Calculated properties

gas-phase reaction Mo(PhEt)2 → Mo(PhEt) + PhEt, PhEt: ethylbenzene
functional: RPBE//PBE0-D3(BJ)
remark: not checked against measurements
enthalpy change for the reaction at 298 K: 269.8 kJ/mol